Calculated properties

## near-interfacial V_N (H added) in Si3N4/Si(001), 0.3 Å into the a-Si3N4 from interface 1
r²SCAN results
remark: one site in one model; the passivant doesn't stay bonded at the defect; this method missed its lab check
N–H bond length in charge state +2: 1.029 angstrom
harmonic N-H bond-stretching frequency, q = +2: 3195 cm^-1
anharmonic N–H stretching frequency, charge state +2: 2946 cm^-1
harmonic N-D bond-stretching wavenumber, charge state q = +2: 2335 cm^-1
anharmonic N-D stretch wavenumber at charge state +2: 2203 cm^-1